* LaSiBO5 stillwellite [P31, No. 144]: r2SCAN meta-GGA calculated electronic band gap 5.19 eV
* Pb7PdAl16Se16S16 [P2, No. 3]: HSEsol crystallographic density D_x 4.69 g/cm3
* intermetallic CaAg [Cmcm, No. 63], (010) slab, sites: 2: RPA, on RPBE's structures RPA adsorption energy of CO -0.21 eV
* Mg13InTe7Se7 [R3, No. 146], temperature: 300, carriers: electrons, doping: 19: r2SCAN meta-GGA effective polar optical phonon energy 30 meV, P-wave modulus (AMSET input) 57 GPa
* MoFe42Si13As2 [I4mm, No. 107]: r2SCAN meta-GGA cell volume per atom 11.6 Å3/atom
* CsPd4Zn2As2 [P4/mmm]: r²SCAN+rVV10 surface energy of the most stable facet and termination 0.44 J/m²
* Cu2Cd4ZnInS8 [P-42m, No. 111]: r2SCAN meta-GGA bulk modulus K 67 GPa
* Sr8Ti7SiO24 [Pm-3m, No. 221]: r2SCAN meta-GGA cell volume per atom 11.7 Å3/atom
* mercury zinc telluride (HgZn2Te3) [Cc, No. 9]: r²SCAN+rVV10 hydrogenic donor ionization energy E_D 5.8 meV, donor Bohr radius 93.1 Å, total (electronic + ionic) dielectric constant ε_0 for screening of a point charge 13.4
* NaLaGd6Zr2N10 [P-6m2, No. 187]: r2SCAN meta-GGA cell volume per atom 14.9 Å3/atom
* intermetallic Y2Co3Al9 [Cmcm, No. 63], (100) slab, treated as non-magnetic: r2SCAN meta-GGA work function φ 4.03 eV
* CsNi6In4Sb4 [P6/mmm]: r²SCAN+rVV10 calculated electronic band gap 0.00 eV
* Ba7Ru4O15Cl2 [R-3m, No. 166]: r2SCAN meta-GGA G-modulus 29 GPa, E 75 GPa
* Mg2SbN3 [C2/c, No. 15]: r2SCAN meta-GGA optical dielectric constant calculated with r2SCAN 6.48
* lead bismuth oxide (PbBi2O4) [R-3m, No. 166]: optB86b-vdW magnetization M 0.00 μ_B/atom
* scandium cobalt phosphide (ScCo2P2) [I4/mmm, No. 139]: r2SCAN meta-GGA G-modulus 105 GPa, E 264 GPa